Simulation summary

We ran DFT-r2SCAN on the Pt5NiGe4 (010) surface [Amm2, orthorhombic] (film 3.5 angstroms in thickness) and found that its surface energy is 0.89 J/m2.
We ran DFT-r2SCAN on the La4CoTe2 (100) surface [I4/mmm, tetragonal] (film 9.7 angstroms in thickness) and found that its surface energy is 0.58 J/m2.
When the PdNiAu6 (100) surface [I4/mmm, tetragonal] (film 10.1 angstroms in thickness) is calculated with DFT-HSE06 (remark: doubtful: it includes the strain energy of another functional's geometry), the surface energy is 1.13 J/m2.
When the Zr4GeC2As (11-20) surface [P-6m2, hexagonal] (film 6.7 angstroms in thickness) is calculated with DFT-HSE06 (remark: doubtful: it includes the strain energy of another functional's geometry), the surface energy is 2.05 J/m2.
We ran MACE-MPA-0 (machine-learned potential) on the CuIn4 (001) surface [P4/nbm, tetragonal] (film 17.3 angstroms in thickness) and found that its surface energy is 0.36 J/m2.
When the ScNi2Zn (110) surface [P4/mmm, tetragonal] (film 4.4 angstroms in thickness) is calculated with DFT (LDA) (remark: doubtful: it includes the strain energy of another functional's geometry), the surface energy is 1.58 J/m2.
When the MgLa2Al (110) surface [Fm-3m, cubic] (film 13.5 angstroms in thickness) is calculated with r2SCAN+SOC, the surface energy is 0.90 J/m2.
When the (110) surface of BaAu2InSn [P4/nmm] (7.3 Å film) is calculated with DFT-PBEsol, the surface energy is 0.72 J/m2.
When the Sc5Ru4Rh (110) surface [P4/mmm, tetragonal] (film 6.7 angstroms in thickness) is calculated with DFT-PBEsol, the surface energy is 2.12 J/m2.
We ran HISS on the NaO3 (110) surface [Imm2, orthorhombic] (film 13.4 angstroms in thickness) (remark: doubtful: it includes the strain energy of another functional's geometry) and found that its surface energy is -0.03 J/m2.
We ran r2SCAN+rVV10 on the MgCd2O3 (010) surface [Cc, monoclinic] (film 10.4 angstroms in thickness) and found that its surface energy is 1.31 J/m2.
We ran DFT-PBEsol on the Lu2Au2In (100) surface [P4/mbm, tetragonal] (film 7.7 angstroms in thickness) and found that its surface energy is 1.45 J/m2.